DFT results

Formula, Symmetry, Method, Remark, "Energy of mixing ΔE_mix (reference states: Hf₂SnS₂Se₄ and Zr₂SnS₂Se₄, both in space group P3m1) [meV/atom]"
HfZrSnS₂Se₄, Cm, N12, doubtful: it includes the strain energy of another functional's geometry, 0.228
Hf3ZrSn2S4Se8, Cm, rev-vdW-DF2, -, 0.972